{"formula": "I in place of one Nb atom 1.2 Å below the Si-terminated NbSi2(10-12) surface", "case": "I relaxes off the site", "xc": "rev-vdW-DF2", "remark": "a host atom moved far off its site", "height of I above the clean surface's top atoms [Å]": 0.66, "displacement of I from the lattice site [Å]": 2.23, "distance from I to the nearest Si [Å]": 2.83, "distance from I to the nearest Nb [Å]": 2.93, "Bader charge of I [e]": -0.33, "largest displacement of a host atom [Å]": 1.24}